{"formula": "TiZn2Si", "sg": "P4/mmm", "case": "+2% biaxial strain in the (001) plane", "xc": "DFT-PBEsol", "volume [Å³/atom]": 14.2}
{"formula": "Sc4NiPt3Sb4 (scandium nickel platinum antimonide)", "sg": "P-43m, No. 215", "xc": "DFT-r2SCAN", "volume [Å³/atom]": 20.8}